Calculated properties

According to vdW-DF-C09, a free-standing 2D crystal of monoclinic CaOCl [C2/m, no. 12] (3 monolayers) has a cleavage energy of 0.35 J/m2.

At the HSE06+D3 level, a sheet of MgSn2O3 [Pmmn] (1 layer) shows a cleavage energy of 0.26 J/m2.

According to rVV10, a free-standing 2D crystal of orthorhombic CaSn₂O₃ [Pnma, no. 62] (2 monolayers) has a cleavage energy of 0.43 J/m2.

At the PET-MAD-S 1.6+D3(BJ) (machine-learned potential) level, a free-standing 2D crystal of trigonal BiSF [P3m1, no. 156] (1 monolayer) shows a cleavage energy of 0.39 J/m2.

According to rVV10, a sheet of ThNI [P4/nmm] (1 layer) has a cleavage energy of 0.36 J/m2.

At the rVV10 level, a free-standing 2D crystal of monoclinic AgBrCl [P2₁/m, no. 11] (2 monolayers) shows a cleavage energy of 0.33 J/m2.

According to rVV10, a sheet of TaMoReSe6 [Cm] (1 layer) has a cleavage energy of 0.46 J/m2.

At the r2SCAN+D3(BJ) level, a sheet of Sc2PTe2 [R-3m] (1 layer) shows a cleavage energy of 0.40 J/m2.